Calculated properties

3C-silicon carbide, Ni incorporated on the C sublattice (Ni_{C}) | DD-RSH-CAM | nearest-neighbour Ni–C distance, charge state +2 2.12 Å | displacement of Ni from the lattice site in charge state +2 1.38 Å | nearest-neighbour Ni–Si distance, charge state +1 2.10 Å | displacement of Ni from the lattice site in charge state +1 0.27 Å | nearest-neighbour Ni–Si distance, charge state 0 2.07 Å | displacement of Ni from the lattice site in charge state 0 0.34 Å
C in Fd-3m, Ni on C's site | DD-RSH-CAM | nearest-neighbour Ni–C distance, charge state -1 1.76 Å | displacement of Ni from the lattice site in charge state -1 0.01 Å | nearest-neighbour Ni–C distance, charge state -2 1.76 Å | displacement of Ni from the lattice site in charge state -2 0.11 Å